{"compound": "yttrium platinum borocarbide", "space_group": "I4/mmm, tetragonal", "method": "r2SCAN", "incompressibility [GPa]": 216}
{"compound": "Sc₄MgRu₃", "space_group": "Im-3m, cubic", "method": "r2SCAN", "formation energy [eV atom⁻¹]": -0.41}